Calculated properties

* amorphous multicomponent oxide with In, Ga and Zn cations in a mole ratio of 2:1:3, O atom (of a hydroxyl; neighbours Zn at 2.07 Å (which has 5 O), In at 2.23 Å (6 O), In at 2.30 Å (6 O); H at 0.986 Å; 0.99 Å from the defect) at interstitial H (charge +1; as a hydroxyl; nearest metals In at 2.3 Å, Zn at 2.5 Å, In at 2.6 Å, Zn at 3.0 Å and In at 3.1 Å): LAK ΔSCF on r²SCAN geometries (remark: a learned potential made the glass; without the cell's charged background, about 0.2 eV higher per unit of positive charge) O 1s BE shift vs. mean O BE of the defect-free film 1.15 eV
* clean TiN(100), reaction HexSH → C6H13S* + H* (by S-H scission, with the H going to the surface's N; HexSH = hexanethiol), 1.16 nm² surface unit cell, gas-phase pressure of 10 Pa: transition-state theory on optB88-vdW//r²SCAN+rVV10 (remark: r2SCAN+rVV10 missed its lab check on sticking probabilities; crowded by its periodic images) log10 of the forward rate constant from the adsorbed state (s⁻¹) at 250 °C 10.6
* the gas-phase dissociation OAc → CH3CO + O, parent molecule: the neutral radical of the acetato ligand: CCSD(T)//ωB97X-D3(BJ) (remark: not checked against measurements) bond cleavage energy at 0 K 4.31 eV
* perovskite BaTiO$_3$ with 2 Ba replaced by Ca in a supercell of 8 formula units, one special quasirandom structure, stress-free geometry, space group P4mm, pseudocubic a ≤ b ≤ c, mechanically clamped single domain at 0 K: LDA (remark: the same calculation in r2SCAN+rVV10 missed its lab check; the perovskite cell's tilts and polarity may come from its cation order; the cell is polar, so this may be a frozen ferroelectric's response) orientationally averaged static dielectric constant 230, ε$_a$(0) 329, ε$_b$(0) 329, static permittivity parallel to the c axis 33.4
* Mo2/(NH$_2$ + H)/Si(100)-(2×1) (one pair on each dimer, all NH$_2$ on the same side of the row), best structure found, including reacted configurations: rev-vdW-DF2 (remark: the same calculation in r2SCAN+rVV10 missed its lab check; may include a change of the surface itself; an atom lies within the surface; includes the cost of raising sunken adatoms to the surface; it reacts with the surface, and a lower structure may well be missing) energy gain per atom on clustering of isolated adatoms (positive if clustering is favourable) 0.56 eV
* amorphous indium-gallium oxide (3:1 In:Ga), O atom (bonded to 2 In and 2 Ga; to 2 In and 1 Ga without the defect; 2.92 Å from the defect) at an O vacancy holding one H (charge +1; as H on metal; the missing O was bonded to 3 In and 1 Ga; nearest metals Ga at 1.7 Å, In at 2.2 Å, In at 2.5 Å, Ga at 3.3 Å and In at 3.4 Å): r2SCAN (remark: such values missed their lab check; a learned potential made the glass) nuclear quadrupole coupling constant C_Q of ¹⁷O 2.71 MHz, quadrupole asymmetry parameter η 0.59
* alpha-quartz SiO$_2$ (space group #154), sulfur-magnesium pair (SO–MgSi), in the q = 0 charge state: r2SCAN Bader partial charge q on one oxygen atom lying 1.2 Å from the defect center -1.36 e, Bader partial charge q on one oxygen atom lying 1.9 Å from the defect center -1.57 e, Bader partial charge q on one oxygen atom lying 2.2 Å from the defect center -1.58 e, Bader partial charge q on one silicon atom lying 2.8 Å from the defect center 3.22 e, Bader partial charge q on one silicon atom lying 3.0 Å from the defect center 3.09 e, Bader partial charge q on one silicon atom lying 3.1 Å from the defect center 3.21 e
* amorphous In-Ga-Zn oxide (In:Ga:Zn = 4:1:1), O atom (neighbours Ga at 1.84 Å (which has 4 O), In at 2.08 Å (5 O), In at 2.14 Å (5 O), Zn at 2.32 Å (5 O); 2.85 Å from the defect) at an O vacancy holding two H (charge 0; as two H on metals; the missing O was bonded to 2 In, 1 Ga and 1 Zn; nearest metals Ga at 2.0 Å, In at 2.4 Å, Zn at 2.4 Å, In at 2.5 Å and In at 3.2 Å): HSE06 ΔSCF on r²SCAN geometries (remark: not checked against measurements; a learned potential made the glass) O 1s BE shift vs. mean O BE of the defect-free film 0.78 eV
* bare Mo(110) surface, reaction MoOCl4 → MoCl4* + O* at a full inhibitor layer of butanethiol (bound by BuSH → C4H9S* + ½ H2; 5.9 per nm²), 1.54 nm² surface unit cell, gas-phase pressure of 10 Pa: transition-state theory on optB88-vdW//r²SCAN+rVV10 (remark: not checked against measurements; each molecule is taken to wait as the bound ion; from a constrained structure, not a true saddle; the adsorbed precursor is ionized, so this holds only at about one per cell; the inhibitors move aside, over an unknown barrier; the product can fall back, so it assumes a further step that takes 1 s; the top may be a constrained point on the way into the layer; with estimated vibrations) log₁₀ of the net reaction rate per surface site (s⁻¹) at 250 °C, side reactions ignored -4.6, log₁₀ of the net reaction rate per surface site (s⁻¹) at 400 °C, side reactions ignored -4.0, log₁₀ of the net reaction rate per surface site (s⁻¹) at 550 °C, side reactions ignored -5.4
* amorphous HfO$_2$ surface bearing 6.7 OH groups per nm², reaction O-[C6H11]* + MoCl5 → O-MoCl4* + [C6H11]Cl at a full inhibitor layer of 3-hexyne (bound by hexyne + H* → C6H11*; 2.5 per nm²), 1.19 nm² supercell: optB88-vdW//r²SCAN+rVV10 (remark: not checked against measurements; an unconfirmed saddle; one patch of a glass that a learned potential made; the adsorbed precursor is ionized, so this holds only at about one per cell) activation barrier relative to the adsorbed state 1.31 eV
* an isolated pair of neutral Be and Sn atoms, lowest electronic state found, relative to the separate atoms: scalar-relativistic Hartree-Fock (remark: not checked against measurements) energy relative to the separated atoms at R = 0.125 Å 9145.5 eV, energy relative to the separated atoms at R = 0.15 Å 6667.4 eV, energy relative to the separated atoms at R = 0.2 Å 3965.7 eV, energy relative to the separated atoms at R = 0.25 Å 2521.2 eV, energy relative to the separated atoms at R = 0.3 Å 1664.5 eV, energy relative to the separated atoms at R = 0.35 Å 1142.2 eV
* monoclinic ZrO2 (space group P21/c), interstitial H, charge 0, spin 1/2, about C1 symmetry, nucleus: Zr with 7 O at 2.13 to 2.26 Å and 1 H at 2.36 Å, with the most spin: r²SCAN on HSE06 geometries (remark: hardly checked against measurements for such a metal; this charge is never the stable one; much of the isotropic part may be the PAW potential's error; the isotropic part is numerically unsure by about 3 MHz; the orbital term is left out, and may be large; the isotropic part lacks core polarization; in a test radical the isotropic part was over 25% off the all-electron value) ⁹¹Zr Fermi contact term A$_{iso}$ 47.5 MHz
* gas-phase reaction V(O)H3 → V(O)H2 + H: a collision-limit estimate on ωB97M(2)//PBE0-D3(BJ) (remark: not checked against measurements) log10 of the upper limit to the high-pressure-limit rate constant (s⁻¹) at 200 °C -7.8, log10 of the upper limit to the high-pressure-limit rate constant (s⁻¹) at 300 °C -3.5, log10 of the upper limit to the high-pressure-limit rate constant (s⁻¹) at 400 °C -0.4
* a free-standing (001) film of 6 cation layers cut from anatase (I41/amd) TiO2, 2×2 cell, with 1 × (O replaced by 2 F) on each face per 57 Å² cell: r²SCAN+rVV10 (remark: not checked against measurements) surface stress along the 7.55 Å cell edge (tensile positive) -0.95 N/m, in-plane surface stress normal to the 7.55 Å lattice vector (positive = tensile) 4.12 N/m, absolute shear surface stress along the 7.55 Å lattice vector 0.00 N/m
* H atom transfer from adsorbed CH$_3$CC to the Si-terminated (112) surface of tetragonal MoSi$_2$, leaving CH$_2$CC*: harmonic transition-state theory on RPBE//rev-vdW-DF2 (remark: the surface itself rearranges) base-10 logarithm of the forward reaction rate constant in s⁻¹ at 200 °C -5.4, base-10 logarithm of the forward reaction rate constant in s⁻¹ at 300 °C -2.2, base-10 logarithm of the forward reaction rate constant in s⁻¹ at 400 °C 0.1, log₁₀(k_−1/s⁻¹), reverse step, per site with θ = 1 for each reacting adsorbate, T = 300 °C 0.3
* an interstitial O2 molecule in amorphous InGaZnO4, at a site beside a void where it rests at charge 0 as a triplet O2 molecule, with O bonded to Zn at 2.47 Å, and O bonded to In at 2.52 Å, In at 2.59 Å: HSE06 (remark: a learned potential made the glass; not checked against measurements, and a related check on crystals missed; one site in one model) charge-state transition level (0/-2) under the CBM 0.79 eV, charge-state transition level (0/-1) under the CBM 0.93 eV, charge-state transition level (-1/-2) under the CBM 0.64 eV
* amorphous multicomponent oxide with In, Ga and Zn cations in a mole ratio of 1:4:1, Ga atom (bonded to 4 O; 3.26 Å from the defect) at interstitial H (charge -1; as a hydroxyl; nearest metals Ga at 2.4 Å, Zn at 2.5 Å, Zn at 2.5 Å, Ga at 2.8 Å and In at 3.0 Å): r2SCAN (remark: not checked against measurements; a learned potential made the glass; it may ionize in a larger cell; metals trap two of the electrons, and in HSE06 such forms are almost never as stable as charge +1; without the cell's charged background, about 0.2 eV higher per unit of positive charge; with the core hole its sign may differ) initial-state Ga 1s binding energy relative to the average for gallium in the defect-free film 0.17 eV, initial-state Ga 1s core-level binding energy shift relative to the same atom in the defect-free structure 0.12 eV
* vacant O site in amorphous In–Ga–Zn oxide (In:Ga:Zn = 3:1:1), mean over samples: r2SCAN (remark: a learned potential made the glass; not checked against measurements; the RPA puts such levels lower in energy; some of its traps are shallow in r2SCAN, and may ionise in a larger cell) depth of the thermodynamic transition level ε(+2/0) below the CBM, using the most stable site for each charge -0.57 eV
* α-Al$_2$O$_3$(0001) (hydroxylated, bridging OH: 15.3 nm⁻²), band of the bend of OH bonded to two Al and Hf (the higher in wavenumber of 2 such; 2 modes per cell) at the reacting site before the step O-H* + O-HfCl3* → (O)2HfCl2* + HCl (earlier: HfCl4 binds at O-H and loses Cl as HCl), cell area 1.4 nm²: PBEsol (remark: such values missed their lab check in r2SCAN+rVV10) ω$_{harm}$ (intensity-weighted mean) 1090 cm-1
* gas-phase reaction Y(NHtBu)3 → Y(NHtBu)2 + NHtBu: a collision-limit estimate on ωB97M-V//PBE0-D3(BJ) (remark: not checked against measurements) log10 of the upper limit to the high-pressure-limit rate constant (s⁻¹) at 200 °C -22.2, log10 of the upper limit to the high-pressure-limit rate constant (s⁻¹) at 300 °C -14.6, log10 of the upper limit to the high-pressure-limit rate constant (s⁻¹) at 400 °C -9.3
* the reaction CH2NH2* → CH2NH* + H* on Si-terminated TaSi2(10-12): optB88-vdW//rev-vdW-DF2 (remark: not checked against measurements; the surface itself rearranges) energy change of the surface reaction, each species adsorbed on its own -0.09 eV
* In$_2$O$_3$ (cubic, Ia-3) with a substitutional Ge content of 9.5×10²⁰/cm³ (3.12% of In lattice sites), r2SCAN cell dimensions of the dopant-free crystal, periodic neutral dopants on 6-coordinate sites with O ligands, local point group -3, spin-orbit effects excluded: TASK on r²SCAN geometries (remark: not checked against measurements; another form is close in energy, and other methods may prefer it) ε$_F$ − ε$_c$ for the undoped host with a jellium background at matched electron concentration 1.119 eV
* gas-phase bond fission of MoCl$_6$ yielding MoCl$_5$ + Cl: PBE0-D3(BJ)//ωB97X-D3(BJ) (remark: not checked against measurements) bond cleavage energy at 0 K 1.31 eV
* Sc/V co-substituted rutile TiO$_2$ (1 Sc and 1 V per 8 f.u., each replacing one Ti), lowest in energy of the arrangements tried, relaxed to σ$_{ij}$ = 0, P1 space group, indexed on the ideal rutile cell with a ≤ b: LDA (remark: not checked against measurements; the cell is polar, so this may be a frozen ferroelectric's response; undoped rutile TiO2 comes out much too soft; includes local shifts around the defects) polarization P from ionic displacements and formal charges 14.2 μC/cm²